formula  symmetry  case  functional  remark  result
NH₂NH on Rh(211) at an initial Cp coverage of 1.7 nm⁻²  -  cell cross-section 1.78 nm^2  rev-vdW-DF2  this method missed its lab check on clean surfaces; the search may have missed a lower arrangement of the layer; the clean surface was searched harder than the layer; the clean surface's cell may differ in width  adsorption energy difference from the bare surface (positive if weaker) 0.25 eV
reaction Ru(PhEt)(chd)* + O* → Ru(cyclo[C(CHCH3)CHCHCHCHCH])(chd)* + OH* on Ru(10-11)  -  PhEt: ethylbenzene, chd: 1,3-cyclohexadiene  harmonic transition-state theory on optB88-vdW//rev-vdW-DF2  the same calculation in rev-vdW-DF2 missed its lab check on barriers; an adsorbed state has a lower form, perhaps behind a barrier  lg(kf/s⁻¹) at 200 °C, site-normalised, unit coverages -2.6; lg(kf/s⁻¹) at 300 °C, site-normalised, unit coverages 0.2; lg(kf/s⁻¹) at 400 °C, site-normalised, unit coverages 2.1
product complex for the gas-phase ligand-exchange reaction RuOF₄ + TiCl₄ → RuOClF₃ + TiCl₃F  -  spin singlet  r2SCAN-D4//ωB97X-D3(BJ)  not checked against measurements  H(298 K) − ΣH(free reactants, 298 K) -74.4 kJ/mol
one Cl atom on isolated single-layer h-BN with a tetravacancy (N + 3 nearest neighbours) whose 6 rim atoms are O-substituted  -  -  rev-vdW-DF2 on r2SCAN+rVV10 geometries  r2SCAN+rVV10 missed the one such barrier measured; a trap on the path costs more to leave; the atom probably desorbs more easily than it passes; partly strain, at r2SCAN+rVV10's lattice constant  penetration barrier through the sheet from the landing site 1.24 eV
GaF3(01-12) at its fivefold site  -  reaction Ga(N2H4)2* + 3 F* → Ga vacancy + GaF3(N2H4)2(g) at a top Ga atom (originally bonded to 5 F), 2.01 nm² cell  HSE06-D3(BJ)//r2SCAN+rVV10  not checked against measurements; a state may be metastable  E_des of the etch product 5.33 eV
β-Si3N4  P63/m  C on N's site next to interstitial H, on the N site with 3 Si neighbours at a mean 1.74 Å, net spin 1 μB at charge -1 and 0 μB at charge -2, in a metastable form at charge -1  HISS  one charge is never the lowest (negative U); the pair isn't bound at some charges; such values missed their lab check  vertical excitation energy from the defect level to the CBM, initial charge state -2 4.36 eV; Eem^vert (h⁺ capture, initial q = -2) 2.26 eV
gas-phase protonolysis TS for WO(OH)₃Cl + H₂O → WO(OH)₄ + HCl  -  on the singlet potential energy surface  ωB97X-D3(BJ)  -  H···Cl separation in the nascent bond 1.41 Å; Mayer bond order between the bond-forming H and Cl atoms 0.70
gaseous triplet CuH(hfac)I  -  hfac: hexafluoroacetylacetonate  ωB97X-D3(BJ)  a species has a lower, rearranged form; a species is a high-lying triplet, not what would really form  dipole moment μ 2.13 D